Simulation summary

Al0.969B0.031P (F-43m), random alloy | HSE06 | theoretical band gap: 2.24 eV
Bi4CaO9 (#13), O-site vacancy, Wyckoff 2f, x = 0.5, y = 0.43, z = 0.25, chemical potentials from the competing phases the host would decompose into | r2SCAN with HSE06 band edges (remark: further charges may be stable; From another starting structure this defect rearranged the whole cell, so a lower form exists, its energies are upper limits, and its levels may be wrong) | formation energy with Fermi level at valence band top (charge +2): -1.57 eV | formation energy with Fermi level at valence band top (charge 0): 0.99 eV | formation energy with Fermi level at valence band top (charge -1): 2.54 eV | formation energy with Fermi level at valence band top (charge -2): 4.48 eV